Computed values

When an F atom (bonded to Mo; one of 3 alike) of intact adsorbed MoF6 on unfunctionalized (0001) face of hexagonal La2O3 (coverage 0.83 × 10¹⁴ cm⁻²) is calculated with PBEsol ΔSCF on r²SCAN+rVV10 geometries (remark: its lab check passed, but had no case like this; partly dissociated, with a bond stretched by over 18%; at best metastable, as a reacted form is lower; a bond of the surface opens; a little less sure, as it converged slowly), the EB(F 1s) (adsorbate-free surface E_vac = 0, calibrated to one experimental line) is 689.43 eV.
When Sb on W's site in amorphous W36Si14N50 (mean over sites) is calculated with r2SCAN meta-GGA (remark: not checked against measurements; a learned potential made the glass; the glass settled further at some sites), the substitution energy with bulk Sb and bulk W as reference states is 2.29 eV.
We ran r²SCAN+rVV10 on initially clean Si(111)-(2×2) adatom–rest-atom surface after adsorption of 15.6 Br atoms per nm² (1.53 nm^2 surface supercell) (remark: a rebuilt layer, which a real surface needn't reach) and found that its mean net atomic charge (Bader) before modification, surface Si that gains 1 added Br neighbours is 0.09 e, its mean net atomic charge (Bader) after modification, surface Si with 1 added Br neighbours is 0.51 e, its initial mean bond distance to back-bonded Si neighbours, intact bonds, for surface Si that takes up 1 added Br is 2.380 Å and its ⟨d(Si–Si)⟩ of the intact back bonds after modification for surface Si bonded to 1 of the added Br atoms is 2.327 Å.
When the band of the O-H stretch of weakly hydrogen-bonded OH bonded to Si (the lower in wavenumber of 2 such; 2 modes per cell) at the reacting site before the step O-H* + MoCl5 → O-MoCl4* + HCl on low-cristobalite SiO2(101) (single-silanol coverage: 4.9 nm⁻²) (supercell cross-section 1.6 nm²) is calculated with rev-vdW-DF2 (remark: not checked against measurements), the out-of-plane IR intensity per cell is 34 km/mol.
When an H atom (neighbours Ga at 1.63 Å (which has 3 O), In at 2.27 Å (5 O); nearest O at 2.63 and 2.65 Å) at an O vacancy holding one H (charge 0; as H on metal; the missing O was bonded to 3 Ga; nearest metals Ga at 1.6 Å, Ga at 1.9 Å, Ga at 2.3 Å, In at 3.3 Å and In at 3.7 Å) in amorphous In-Ga oxide (In:Ga = 1:2) is calculated with r2SCAN meta-GGA (remark: a learned potential made the glass; it may ionize in a larger cell; this form is never the stable one in HSE06), the s-orbital spin population in the atom's PAW sphere is 0.044 electrons.
We ran harmonic transition-state theory on r²SCAN+rVV10//rev-vdW-DF2 on Al(iPr-amd)(CH3)* → Al(CH3)* + iPr-amd* on Al-terminated Ni2Al3(10-11) (iPr-amd: N,N'-diisopropylacetamidinate) (remark: the same calculation in rev-vdW-DF2 missed its lab check on barriers; DFT didn't follow the whole path) and found that its log10 of the forward rate coefficient in s⁻¹ at 200 °C is -2.8, its log10 of the forward rate coefficient in s⁻¹ at 300 °C is 0.0, its log10 of the forward rate coefficient in s⁻¹ at 400 °C is 1.9 and its log10(k_rev/s⁻¹) at 300 °C, per site at unit coverages is -2.8.
We ran r2SCAN meta-GGA on a defect pair of vanadium substituting for silicon and boron substituting for silicon in 4H-carborundum (ground-state configuration in each charge state) (remark: not checked against measurements) and found that its P_min (q = 0), lowest principal value of the elastic dipole tensor Pij (P > 0 for expansion) is -7.7 eV, its intermediate eigenvalue of the elastic dipole tensor in charge state 0 (positive for lattice expansion) is -6.1 eV and its maximum eigenvalue of the elastic dipole tensor Pij for q = 0 (positive = expansive) is -5.0 eV.
We ran harmonic transition-state theory on optB88-vdW//rev-vdW-DF2 on the reaction Al(N(CH3)2)2(Cp)* → Al(N(CH3)2)2* + (Cp)* on Al/Cu-terminated θ-CuAl2(101) (remark: the same calculation in rev-vdW-DF2 missed its lab check on barriers; the saddle has no imaginary mode on a rigid slab) and found that its log10(k_rev/s⁻¹) at 300 °C, per site at unit coverages is 10.6 and its log10 γ at 300 °C, γ = reaction probability per gas-surface collision is 0.0.
When restructured clean m-ZrO2(001) after adsorption of 2.8 HBr molecules per nm² (1.07 nm^2 surface supercell) is calculated with rev-vdW-DF2//r²SCAN+rVV10 (remark: a rebuilt layer, which a real surface needn't reach), the vacuum level shift relative to the unmodified surface, referenced to the electrostatic potential deep in the slab is 0.06 eV.
When the reaction Ga(CH3)3(g) + H* → Ga(CH3)2* + CH4(g) (exchange with a surface group; the two bonds swap partners) at a surface Ge atom on H-covered Ge(001)-2×1 (periodic surface cell, 2.56 nm²) is calculated with rev-vdW-DF2//r²SCAN+rVV10 (remark: not checked against measurements), the reactant adsorption energy (negative if bound) is -0.41 eV, the reaction energy from separated reactants to separated products is -1.16 eV, the pre-desorption reaction energy, from separated reactants to adsorbed products is -1.29 eV and the E_des of the gaseous product is 0.13 eV.
When interstitial lithium in Aurivillius-phase strontium bismuth tantalum oxide (Cmc21) (chemical potentials referenced to the elemental phases) is calculated with r²SCAN with HSE06 band edges (remark: a lower state may be missing; not checked against measurements), the defect formation enthalpy with the Fermi energy at midgap is -2.03 eV and the ground-state defect charge for EF − EV = Eg/2 is 1 e.
We ran rev-vdW-DF2//r²SCAN+rVV10 on the reaction Y* + 3 F* + 2 Hacac(g) → YF(acac)2(g) + 2 HF(g) at the added Y atom (originally bonded to 6 F) on YF3(010) with one added YF3 unit (1.66 nm² cell) (remark: r2SCAN+rVV10 missed its lab check on which materials etch) and found that its net reaction energy per atom removed is 1.95 eV.
When a defect pair of a missing oxygen atom and calcium substituting for hafnium in monoclinic hafnium(IV) oxide (P21/c) (charge state -2, at the O site coordinated by 3 Hf at 2.04–2.14 Å) is calculated with r2SCAN meta-GGA (remark: such values missed their lab check, which had only other elements; the frozen core may make Hf's shifts 10 to 20% too large), the Hf 4f EB(defective) − EB(pristine) in the initial-state picture for an atom 2.6 Å from the defect centre is -0.88 eV, the Hf 4f EB(defective) − EB(pristine) in the initial-state picture for an atom 2.8 Å from the defect centre is -0.60 eV and the Hf 4f EB(defective) − EB(pristine) in the initial-state picture for an atom 3.8 Å from the defect centre is -0.42 eV.
We ran HISS on V_O near the a-SiO2/1L-MoS2 interface (8.0 Å into the amorphous SiO2 from interface 1, total charge +1, reaction: Si-H-Si → Si-Si + H on a nearby anion) (remark: one path at one site in one model; may include a change elsewhere in the stack; the products have a lower arrangement; not checked against measurements) and found that its back-reaction barrier, Eb,rev is 1.89 eV and its reaction energy, ΔE is 0.85 eV.
We ran ωB97M-V/C-PCM//B3LYP-D4 on oxidation of the Si-H bond of SiH2(SiH3)-H by peracetic acid in HF-containing aqueous solution, SiH2(SiH3)-H modelling Si (3 explicit H2O added, c(etchant) = 1 mol/L, etchant parts already associated, alternative path other than the lowest, multistep oxidation) (remark: this method missed its lab check) and found that its ΔG‡ at 25 °C (maximum rise in G from the reactants or any prior minimum) is 155.3 kJ mol⁻¹.
When the second transition state (TS2) for breaking the Si-N bond of the Si3N4 model cluster SiF3-N(SiH3)2 with OH⁻(aq) (2 further explicit waters, etchant at 1 mol/L, associative path; at this point: Si-N breaks and 2 H transfers) is calculated with ωB97M-V/SMD//B3LYP-D4, the Si–N(leaving group) Wiberg bond index is 0.45, the q_IAO(central Si) is 1.98 e and the partial charge on the leaving nitrogen from intrinsic atomic orbital analysis is -1.19 e.
When dissociative electron capture by isolated Sc(tBu)Cl2 molecules forming ScCl2⁻ plus the tert-butyl radical is calculated with B2GP-PLYP-D3(BJ)//ωB97X-D3(BJ) (remark: not checked against measurements), the thermodynamic threshold energy at 0 K is 1.17 eV.
When surface-bound CNH2 on aluminum-terminated NiAl(100) is calculated with rev-vdW-DF2 (remark: this method missed its lab check), the E_form (ref. CH4(g), NH3(g), H2(g)) is 1.34 eV.
When the 60 In atoms in amorphous indium zinc oxide with an atomic In:Zn ratio of 5:1 (quenched, defect-free, sample ID 7) is calculated with HSE06 on r²SCAN geometries (remark: such values missed their lab check, which had only other elements; a learned potential made the glass), the all-site mean magnitude of C_Q (e²qQ/h) for ¹¹⁵In is 211 MHz, the mean absolute ¹¹⁵In C_Q of the 30 InO5 sites is 215 MHz and the mean absolute ¹¹⁵In C_Q of the 28 InO6 sites is 202 MHz.
We ran LAK on r²SCAN geometries on InAlP2 (P-4m2) with a substitutional Zn concentration of 6.8×10²⁰/cm³ (6.25% of In lattice sites) (non-SOC calculation, ordered alloy host at its undoped r2SCAN lattice constants, periodic neutral impurity array) (remark: not checked against measurements) and found that its Fermi level position below the valence band maximum is 0.191 eV and its EC − EF is 2.503 eV.
We ran optB88-vdW//rev-vdW-DF2 on SiH2F(ads) → SiHF(ads) + H(ads) on CoSi2(110) with mixed Co/Si termination (remark: the same calculation in rev-vdW-DF2 missed its lab check) and found that its transition-state energy relative to the adsorbed reactant is 0.14 eV.
When the ligand transfer F* + AlCl(CH3)2 → Cl* + AlF(CH3)2, which hands Cl to a top Al atom (originally bonded to 5 F; already with 1 Cl in place of as many F) on α-AlF3(01-12), five-coordinated site (1.92 nm^2 surface supercell) is calculated with r²SCAN+rVV10 (remark: not checked against measurements; other bonds change too; the ligand ends on another atom), the ΔE_rxn from the most strongly bound state found to the separated products is 2.90 eV.
We ran r²SCAN-D4/SMD//B3LYP-D4 on the aqueous reaction H2F2O2Si2 (SMILES F[Si]1(F)O[SiH2]O1) + H3PO4 → SiF2(OSiH2OH)(OP(O)(OH)2) (undissociated species, c = 1 mol/L, pure H2O as implicit solvent only) (remark: checked against only a few measurements) and found that its free-energy change ΔG from reactants to products at 25 °C is -97.5 kJ mol⁻¹.
We ran HSE06 hybrid DFT on a defect pair of magnesium substituting for aluminum and magnesium substituting for aluminum in alpha-aluminum(III) oxide (R-3c) (charge 0, spin 1, about Ci symmetry, nucleus: O with 2 Al at 1.84 to 1.96 Å and 2 Mg at 2.01 to 2.25 Å, with the most spin, mean of 2 alike) and found that its smallest-magnitude principal value of the ¹⁷O hyperfine tensor is 34.6 MHz, its ¹⁷O principal hyperfine coupling constant (middle by magnitude) is 34.9 MHz, its ¹⁷O HFC principal value Aii (greatest in magnitude) is -134 MHz and its A_iso^core(¹⁷O) is 47.1 MHz.